DFT results

PrO₂H₂Cl (P2₁/m) was studied in HSE06 (remark: 4f levels left out), where its theoretical minimum direct energy gap equals 6.45 eV.